Computed values

4H-silicon carbide [P6₃mc, no. 186], tungsten-for-silicon substitution (W_Si), ground-state configuration in each charge state by DD-r2SCAN (remark: not checked against measurements) -> minimum principal component of the elastic dipole tensor for q = 0 (positive = expansive) 8.1 eV, median of the three elastic dipole tensor eigenvalues for the defect with charge 0 (positive when the crystal tends to expand) 13.4 eV, P_1 in the 0 charge state (elastic dipole principal values ordered P_1 ≥ P_2 ≥ P_3, positive for dilatation of the crystal) 13.4 eV
monoclinic HfO2 [P21/c], Si on Hf's site next to interstitial Cu, in its lowest form at each charge by DFT (r2SCAN) (remark: not checked against measurements) -> P_min (q = +3, E_F at VBM), lowest principal value of the elastic dipole tensor P_ij (P > 0 for expansion) -9.9 eV, intermediate principal component of the defect elastic dipole in charge state +3, Fermi energy at the valence-band maximum, positive for a defect that expands the host 6.0 eV, maximum eigenvalue of the elastic dipole tensor P_ij for q = +3 and E_F = E_VBM (positive = expansive) 12.2 eV
α-Al2O3 [R-3c], interstitial Al, in its lowest form at each charge by hybrid DFT (HSE06) (remark: not checked against measurements) -> P_min (q = +1, E_F at VBM), lowest principal value of the elastic dipole tensor P_ij (P > 0 for expansion) 29.2 eV, intermediate principal component of the defect elastic dipole in charge state +1, Fermi energy at the valence-band maximum, positive for a defect that expands the host 29.2 eV, maximum eigenvalue of the elastic dipole tensor P_ij for q = +1 and E_F = E_VBM (positive = expansive) 44.2 eV